Simulation summary

r2SCAN-D4/SMD//B3LYP-D4 predicts that the aqueous cleavage of the Hf-O bond of Hf(OH)3-OZr(OH)3 (a cluster model of doped or mixed HfO2) by H3PO4 (3 further explicit waters, etchant at 1 mol/L, a path on which the metal first binds the new group) (remark: this method missed its lab check; rough, as its top isn't a saddle; B3LYP-D4 and ωB97M-V disagree, so the saddle may be misplaced; the metal has fewer neighbors than in many solids, so may react far more easily than its film; the metal may hold too few waters; ωB97M-V's barriers on metals are below measured ones; forms with a further bridge, which can be much lower, were left out) has a free energy of activation ΔG_act (25 °C, max. rise from reactants or any prior minimum, even off-path) of 80.2 kJ mol⁻¹ and a log10(k_Eyring/s⁻¹) per bond at 25 °C with 1 mol/L etchant of -1.3.
r2SCAN-D4//PBE0-D3(BJ) predicts that the gas-phase reaction Al(NMe2)(OiPr)2 → Al(OiPr)2 + NMe2 (remark: not checked against measurements) has a ΔH_diss(298 K) of the bond of 356.1 kJ mol⁻¹.